Compound & Symmetry & Case & Theory & Result \\
\hline
Au$_4$La$_3$Ca & I4/mmm & 197Au Mössbauer spectroscopy & r²SCAN & quadrupole splitting (Au) -0.14 mm/s; field gradient Vzz (Au) -1.20 ×10²¹ V/m²; field gradient's asymmetry (Au) 0.71 \\
Co$_6$LiGe$_6$ & P6/mmm & - & r²SCAN & states at the Fermi level per eV per atom of its element (Co 3d) 0.55; states at the Fermi level per eV per atom of its element (Ge 4s) 0.019; states at the Fermi level per eV per atom of its element (Ge 4p) 0.17 \\
Zn$_3$IrNi$_{12}$ & P4/mmm & 193Ir Mössbauer spectroscopy & r²SCAN & quadrupole splitting (Ir) -0.44 mm/s; field gradient Vzz (Ir) -2.88 ×10²¹ V/m²; field gradient's asymmetry (Ir) 0.00 \\
IrRuCoTa & Pmmm & - & r2SCAN+SOC & orbital moments (spins along a, Ru) 0.002 μB \\
Ni$_2$LaCa$_3$ & C2/m & - & r2SCAN+rVV10 & field gradient Vzz (La) -5.21 ×10²¹ V/m²; field gradient's asymmetry (La) 0.94; quadrupole coupling size (La) 26.0 MHz; highest NQR line (La) 5.03 MHz \\
InHgPSe & R3m & - & HSE06+SOC & undoped Seebeck coefficient with scattering by density of states (300 K) -929 μV/K; undoped Seebeck coefficient with scattering by density of states (600 K) -455 μV/K; undoped Seebeck coefficient with scattering by density of states (900 K) -293 μV/K \\
ZnCa$_2$SrBa & P4/mmm & - & r²SCAN & field gradient's asymmetry (Ca) 0.02 \\
Au$_2$PtMg & P4/mmm & - & r²SCAN & field gradient Vzz (Pt) -10.3 ×10²¹ V/m²; field gradient's asymmetry (Pt) 0.00 \\
PaHgCsCl$_6$ & P$\bar{3}$1c & - & r2SCAN+rVV10 & quadrupole coupling size (Hg) 23.5 MHz; highest NQR line (Hg) 11.8 MHz \\
RhMnYGe$_2$ & I$\bar{4}$m2 & - & r2SCAN+SOC & orbital moments (spins along [1 0 −0.30], Mn) 0.021 μB; orbital moments (spins along b, Mn) 0.019 μB \\
ordered La$_2$Sn$_{0.5}$Si$_{0.5}$ & P2$_1$/m & - & r²SCAN & spin polarisation of current -17 % \\
TiNb3C2As2 & P3m1 & - & r²SCAN & energy above hull 6 meV/atom \\
tetragonal Ba$_2$ZrO$_4$(001)/tetragonal Pb$_2$ZrTiO$_6$(110) [perovskite (100)] & - & - & r2SCAN+rVV10 with HSE06 band edges & valence offset (film less substrate) -0.86 eV; conduction offset (film less substrate) 0.63 eV \\
BiAu$_2$Ca$_8$ & C2/m & - & r²SCAN & field gradient Vzz (Au) 10.2 ×10²¹ V/m²; field gradient's asymmetry (Au) 0.62; quadrupole coupling size (Au) 135 MHz; highest NQR line (Au) 71.5 MHz \\
Au$_2$PdIrBa$_6$ & R3 & 193Ir Mössbauer spectroscopy & r²SCAN & quadrupole splitting (Ir) -0.12 mm/s; field gradient Vzz (Ir) -0.80 ×10²¹ V/m²; field gradient's asymmetry (Ir) 0.00 \\
IrCu7Zn3 & Cm & 193Ir Mössbauer spectrum & r²SCAN & quadrupole splitting (Ir) -0.75 mm/s; field gradient Vzz (Ir) -4.46 ×10²¹ V/m²; field gradient's asymmetry (Ir) 0.74 \\